crystal	symmetry	case	theory	remark	result
Hf₆Zr₂N	Fm3̄m	(111) slab, 5.1 Å thick film	r²SCAN+SOC	-	work function 4.32 eV
Li2TeI6	-	sheet	DFT (PBEsol)	-	cell parameter a 7.205 Å; thickness between the outermost atoms 3.385 Å
ramsdellite titania	Pnma	Se_O (site 1 of 2), substituted fraction x = 1/16	r²SCAN+D3(BJ)-ATM	-	ΔE_sub 4.96 eV
MnCoSe₂	P4̄m2	-	rVV10	doubtful	cell parameter a 3.766 Å; lattice parameter c 5.570 Å; ρ 5.712 g/cm^3; nearest-neighbor distance averaged over all atoms 2.391 Å; average interlayer distance d 5.570 Å